Calculated properties

Within PBE, tetragonal InBi intermetallic (P4/nmm) is found to have a density of electronic states g(E) within roughly 0.2 eV on either side of the Fermi level of 0.292 states/eV per atom and an average v$_{F}$ of 6.467 10⁵ m/s.
A neutral O self-interstitial ($\mathrm{O_{i}}$) in rhombohedral ordered Mg$_{0.5}$Zn$_{0.5}$O (R3m) (pure-element reservoirs, 28-atom supercell) was studied in PBE (remark: doubtful: it includes the strain energy of another functional's geometry), where its E$_{f}$ equals 1.78 eV.
Within PBEsol, tetragonal Li$_{8}$PNH$_{2}$ (I$\bar{4}$) is found to have a bulk modulus of 37 GPa.
Within PBE0, an atomically thin sheet of tolbachite (CuCl$_{2}$) (C2/m) (1L nanosheet) is found to have a total magnetic moment per atom of 0.33 μ_B/atom.